First-principles data

amorphous InGaZnO4 (cooled at 3 K/ps), In atom (bonded to 5 O; 3.78 Å from the defect) at an O vacancy (charge 0; the missing O was bonded to 2 Ga and 1 Zn; nearest metals Ga at 1.4 Å, Zn at 1.4 Å, Ga at 2.1 Å, Zn at 3.5 Å and Zn at 3.6 Å); HSE06 on r²SCAN geometries (remark: such values missed their lab check, which had only other elements; a learned potential made the glass; the sign means little, as η is near 1); QCC C_Q for In-115: -149 MHz